Calculations on the band of the Si-O stretch of O bonded to Ru and Si (one mode per cell) at the reacting site before the step O-H* + O-Ru(C5H5)* → (O)2Ru* + CpH (earlier: RuCp2 binds at O-H and loses Cp as CpH) on amorphous SiO2 surface with 4.1 OH groups per nm² (cell area 1.5 nm²) with rev-vdW-DF2 (remark: not checked against measurements; one small patch, and a learned potential made the glass) yield an infrared intensity (per cell, field normal to the surface) of 65 km/mol.